Q: What does r2SCAN+rVV10 give for the band of the C-O stretch of O bonded to C and Hf (mixed with the rock of CH3 bonded to C; the higher in wavenumber of 2 such; one mode per cell) at the reacting site after the step O-HfCl3* + iPrOH → O-HfCl2(OiPr)* + HCl (earlier: HfCl4 binds at O-H and loses Cl as HCl) on Q³ α-cristobalite SiO2(101) surface (4.9 SiOH nm⁻²) (1.6 nm² surface cell) (remark: not checked against measurements; the product may have lower forms)?
A: The IR band intensity per simulation cell (electric field along the surface normal) is 7.3 km/mol.